LDA predicts that KRuOCl4 in C2/m has an electronic density of states near the Fermi level (within about 0.4 eV) of 0.744 states/eV per atom and a largest single-site spin moment (m_max) of 0.000 μB. r2SCAN+SOC predicts that ScIr3B2 in P6/mmm, no. 191 (remark: doubtful: the cell's symmetry or starting geometry may have kept it from a lower structure) has an electronic density of states near the Fermi level (within about 0.4 eV) of 0.383 states/eV per atom. optPBE-vdW gives As substituting for Mo in MoP in P3m1 (1 in 18) an electronic density of states near the Fermi level (within about 0.4 eV) of 0.425 states/eV per atom. TM gives AuHf in P4/nmm, no. 129 an electronic density of states near the Fermi level (within about 0.4 eV) of 0.491 states/eV per atom. r2SCAN gives the point defect v_Zn^{0} (next to 6 Al, 4 Ti and 2 Zn) in Ti2Zn3Al3 in Pmmm, no. 47 (cell size N_atoms = 32) (remark: doubtful: the average over energy may be far from the value at the Fermi level itself, and can even change the other way) an electronic density of states near the Fermi level (within about 0.4 eV) of 0.382 states/eV per atom. LDA gives TaNbN2 in P3m1 an electronic density of states near the Fermi level (within about 0.4 eV) of 0.209 states/eV per atom. GFN1-xTB (tight binding) predicts that a neutral P vacancy (next to 3 B) in InB4P5 in Cm (30-atom cell) has an electronic density of states near the Fermi level (within about 0.4 eV) of 0.114 states/eV per atom. r2SCAN+SOC gives Y5Sc3 in P4mm, no. 99 an electronic density of states near the Fermi level (within about 0.4 eV) of 1.719 states/eV per atom. r2SCAN predicts that BaMg2PtAu in Fmm2, no. 42 has an electronic density of states near the Fermi level (within about 0.4 eV) of 0.405 states/eV per atom. LDA gives the point defect C_O in anti-ThCr2Si2-type La2BiO2 (1 in every 10 substituted) (remark: doubtful) an electronic density of states near the Fermi level (within about 0.4 eV) of 0.368 states/eV per atom. r2SCAN+D3(BJ) predicts that a neutral Y-on-Ir antisite in Y3Ir2Ga9 in C2/m (28-atom cell) has an electronic density of states near the Fermi level (within about 0.4 eV) of 0.314 states/eV per atom. WC gives the point defect Mo_Mn in TiW2Mn in F-43m, no. 216 (1 in every 8 substituted) an electronic density of states near the Fermi level (within about 0.4 eV) of 0.682 states/eV per atom.